Crystal & Symmetry & Method & Plasma frequency [eV] & Rms Fermi velocity [×10⁵ m/s] & Resistivity times mean free path [×10⁻¹⁶ Ω m²] & Lowest plasma frequency [eV] & Highest plasma frequency [eV] & Resistivity times mean free path along best axis [×10⁻¹⁶ Ω m²] \\
\hline
Mg$_6$CuSi & Amm2 & DFT-r2SCAN & 5.44 & 7.94 & 13.9 & 5.21 & 5.86 & 12.9 \\
RhPt$_{14}$Sb & Cmmm & DFT-r2SCAN & 6.43 & 4.94 & 6.41 & 5.44 & 6.90 & 5.69 \\
Ce5Ru3Al2 & R3 & DFT-r2SCAN & 1.15 & 1.02 & 45.0 & 1.07 & 1.30 & 37.3 \\
RhSe$_2$ & Pnnm & DFT-r2SCAN & 4.16 & 4.00 & 12.2 & 3.85 & 4.35 & 11.5 \\
CaMg$_4$In$_2$ & P4$_2$/mnm & DFT-r2SCAN & 3.50 & 5.73 & 24.4 & 3.35 & 3.80 & 21.9 \\
Sc$_4$ZrCo & C2/m & DFT-r2SCAN & 2.61 & 2.49 & 19.5 & 2.14 & 3.10 & 15.1 \\
MgTaCo$_2$ & P4/mmm & DFT-r2SCAN & 3.41 & 3.95 & 17.8 & 1.91 & 3.95 & 13.4 \\
Ba4BiAs2 & I-42d & r²SCAN+rVV10 & 1.49 & 1.64 & 43.3 & 1.41 & 1.52 & 40.7 \\
WFe$_{14}$Ge & Cmmm & DFT-r2SCAN & 3.34 & 2.93 & 15.1 & 2.52 & 3.74 & 12.1 \\
CaAg$_2$Zn$_2$ & I4/mmm & DFT-r2SCAN & 5.70 & 7.56 & 12.3 & 5.50 & 5.79 & 11.7 \\
Ca$_2$AgAu$_2$ & Immm & DFT-r2SCAN & 5.09 & 7.36 & 14.9 & 4.42 & 6.11 & 10.8 \\
ZrNb$_6$Sn$_6$ & P6/mmm & DFT-r2SCAN & 2.72 & 3.85 & 27.9 & 2.51 & 2.82 & 26.2 \\
Hf & P6$_3$/mmc & DFT-r2SCAN & 4.35 & 3.96 & 10.8 & 4.31 & 4.37 & 10.4 \\
Y$_6$AgAl$_3$ & P2$_1$/m & DFT-r2SCAN & 1.59 & 1.74 & 36.9 & 1.30 & 1.74 & 31.4 \\
Y$_5$ZrPt$_6$ & Immm & DFT-r2SCAN & 5.16 & 5.99 & 11.7 & 4.43 & 5.55 & 10.3 \\
Ce2PdCuSb4 & P-4m2 & r²SCAN+rVV10 & 3.18 & 3.64 & 20.1 & 1.85 & 3.67 & 15.8 \\